Simulation summary

[r2SCAN+rVV10] a free-standing (100) film of 6 cation layers cut from β (C2/m) Ga2O3, indexed on a 12.2 × 3.0 × 5.8 Å cell, in-plane lattice relaxed, with areas as cut, bare (remark: this method missed its lab check): (d_1,2 − d_bulk)/d_bulk for cation planes numbered from the surface (mean over both sides of the slab) = 0.6 %, (d_2,3 − d_bulk)/d_bulk for cation planes numbered from the surface (mean over both sides of the slab) = 0.3 %, (d_3,4 − d_bulk)/d_bulk for cation planes numbered from the surface (mean over both sides of the slab) = 0.7 %
[ωB97M-V//PBE0-D3(BJ)] gas-phase reaction InCl2(acac) → InCl2 + acac, acac: acetylacetonato (remark: not checked against measurements): bond-breaking enthalpy at 298 K = 365.2 kJ/mol, reaction free energy at 298 K and 1 bar = 303 kJ/mol, reaction free energy at 500 K and 1 bar = 259 kJ/mol, reaction free energy at 700 K and 1 bar = 215 kJ/mol
[HSE06 + Boltzmann transport with a constant relaxation time] NbOsTe4 [Pmn21], structure optimized with r2SCAN, axes chosen so that c > b > a (remark: the same calculation in r2SCAN missed its lab check on Hall coefficients for a constant mean free path; without dispersion, so weakly bound layers or chains may lie too far apart; so anisotropic that a polycrystal's value can lie far from the mean): ordinary R_H at 295 K (H ∥ a, low-field limit, negative if electron-like) = 42.6 ×10⁻¹⁰ m³/C, low-field ordinary Hall constant at 295 K for a field applied along the b direction (positive if hole-like) = 22.5 ×10⁻¹⁰ m³/C, ordinary Hall coefficient R_0 in the low-field limit (T = 295 K, H ∥ c, negative for electrons) = 15.2 ×10⁻¹⁰ m³/C, orientationally averaged weak-field ordinary Hall coefficient at 295 K = 26.8 ×10⁻¹⁰ m³/C
[DFT-r2SCAN] c-In2O3, Br_O, lowest-energy configuration for each charge state (remark: one charge would lose its carrier to a band; not checked against measurements): charge-state transition level (3+/2+) referenced to the VBM = -0.55 eV, linear pressure coefficient of ε(+3/+2) − E_VBM = -20 meV/GPa, pressure coefficient of E_C − ε(+3/+2) = 54 meV/GPa
[DFT-HSE06] Ge dangling bond with three Ge back-bonds in the near-interface region of Ge(001) covered by GeO2, 1.4 angstroms inside the germanium from interface 2 (remark: one site in one model; this method missed its lab check): isotropic Ge-73 hyperfine coupling constant of the atom with the largest spin density, charge state 0 = -212.4 MHz
[a collision-limit estimate on ωB97M(2)//PBE0-D3(BJ) with Lindemann falloff] gas-phase reaction (CH3)2NNH2 → CH3NNH2 + CH3 (remark: not checked against measurements): upper-limit log10 k (k in s⁻¹) at 300 °C with 100 Pa of N2 as bath gas = -6.0
[LAK on r2SCAN geometries] a-InGaO (In:Ga = 1:2), O atom (bonded to 3 Ga; 3.70 Å from the defect) at an O vacancy holding two H (charge +2; as one H on metal and a hydroxyl; the missing O was bonded to 4 Ga; nearest metals Ga at 1.8 Å, Ga at 2.0 Å, Ga at 2.2 Å, Ga at 2.2 Å and Ga at 3.3 Å) (remark: such values missed their lab check; a learned potential made the glass): NQCC C_Q for ¹⁷O = 4.05 MHz
[DFT-r2SCAN] a-In-Zn-O (In:Zn = 2:1) containing an Cl_i defect, charge -1, as a chloride ion, with Cl bonded to Zn at 2.35 Å, In at 2.48 Å (remark: a learned potential made the glass): largest harmonic vibrational wavenumber with only the defect atoms free to move = 261 cm⁻¹, Bader charge on that Cl atom = -0.65 e
[r2SCAN+rVV10] Ru(0001) whose terrace holds 1.0 O atoms per nm², etch step *RuO2 + *O → RuO3(g) (the Ru is an adatom, and takes O from the terrace), 1.01 nm^2 surface supercell: ruthenium-oxygen distance in the transition-state geometry, for the bond that forms = 2.05 Å, Ru–O distance at the saddle point, shorter of two bonds broken by the reaction = 2.63 Å, Ru-O distance at the transition state, a bond that the reaction breaks, longer of two = 4.18 Å, lower bound on the imaginary frequency of the transition state = 117 cm⁻¹
[optB88-vdW//rev-vdW-DF2] SiCl2F* dissociation into SiCl2* and F* on the Si-terminated C49-TiSi2(021) surface (a < c < b) (remark: not checked against measurements): energy of reaction with all species adsorbed separately = 0.04 eV
[RPBE on rescaled r2SCAN geometries] CuAl2 [I4/mcm], free-standing 0.96 nm diameter [001] nanowire, Al16Cu8 per period, 24 atoms in total (remark: not checked against measurements; partly reconstructed from the ideal cut): per-atom excess energy E_exc vs. bulk (0 K) = 0.429 eV atom⁻¹, excess energy per unit nominal surface area at 0 K = 1.10 J/m2
[r2SCAN+rVV10] amorphous Al2O3 with 7.2 OH/nm², reaction OH* + Hthd → thd* + H2O (Hthd = 2,2,6,6-tetramethyl-3,5-heptanedione (enol)), simulation cell cross-section 2.22 nm² (remark: one patch of a glass that a learned potential made; the slab has a lower form): H–O separation at the saddle point for the bond that forms = 1.00 Å, Al–O separation at the saddle point for the bond that forms = 2.38 Å, O–H separation at the saddle point for the bond that breaks = 1.64 Å, Al–O separation at the saddle point for the bond that breaks = 1.91 Å, lower bound on the imaginary frequency of the transition state = 139 cm⁻¹, ZPE correction to the transition-state energy, relative to the separated reactants = 0.09 eV
[HSE06 ΔSCF on r2SCAN+rVV10 geometries] clean (100) surface of silicon with p(2×2) ordering of buckled dimers, Hf atom (in C9H24HfN3; bonded to 3 N, and to Si of the surface) of the adsorbed product of the step Hf(NEtMe)4 → Hf(NEtMe)3* + NEtMe*, 0.85 nm⁻² coverage (remark: its lab check passed, but had no case like this; its calibration, in a metal, may not carry over; the product may have lower forms; less sure, as electrons probably drifted into a level that the hole pulls down; less sure for a transition metal in a compound): Hf 4f7/2 XPS peak position on a binding-energy scale zeroed at the adsorbate-free surface's vacuum level and calibrated with one measured line = 20.86 eV
[RPBE on rescaled PBEsol geometries] Cu [Fm-3m], adsorbed atomic H on the (111) surface, unreconstructed, with the A step (close-packed, with a square microfacet), on the vicinal (557) surface with terraces 12.4 Å wide, one H per 7.6 Å of step (remark: not checked against measurements): E_terrace − E_step (total energies at the most stable site of each kind, positive if the step is preferred) = 0.06 eV, step energy change Δβ per unit length (H moved from terrace to step) = -8 meV/Å, log10 enrichment factor of the preferred step site over the preferred terrace site from dilute-limit Boltzmann statistics at 25 °C = 1.0, log10 enrichment factor of the preferred step site over the preferred terrace site from dilute-limit Boltzmann statistics at 200 °C = 0.6, log10 enrichment factor of the preferred step site over the preferred terrace site from dilute-limit Boltzmann statistics at 400 °C = 0.5
[ωB97M-V/C-PCM//B3LYP-D4] cleavage of the Si–N bond of the silicon nitride cluster model Si(NH2)2(OH)-NHSiH3 by HF in aqueous solution, plus 3 explicit H2O, etchant conc. 1 M, proceeding associatively (remark: this method missed its lab check): TS4 Gibbs free energy w.r.t. reactants at infinite separation (Si–F bond making, 25 °C) = -4.7 kJ/mol, Gibbs free energy change from the separated reactants to the fourth intermediate (an adduct) at 25 °C = -59.0 kJ/mol, Gibbs free energy at 25 °C of adduct intermediate Int5 referenced to the infinitely separated reactants = -7.0 kJ/mol, Gibbs energy of the sixth transition state relative to the separated reactants (H transfer, 25 °C) = 1.7 kJ/mol, Gibbs energy at 25 °C of the sixth reaction intermediate (adduct) minus that of the separated reactants = 4.7 kJ/mol, free energy of the product complex with respect to the isolated reactants at 25 °C = -84.6 kJ/mol
[r2SCAN+rVV10] wurtzite AlN with Mg on 8.33% of the cation sites and Zr on 8.33% of the cation sites, (0001) film at +2% biaxial strain, one quasi-random Al40Mg4Zr4N48 cell, single domain (remark: not checked against measurements): elastic modulus C11 = 325 GPa, elastic modulus C12 = 119 GPa, elastic modulus C13 = 113 GPa, elastic modulus C33 = 247 GPa, elastic modulus C44 = 117 GPa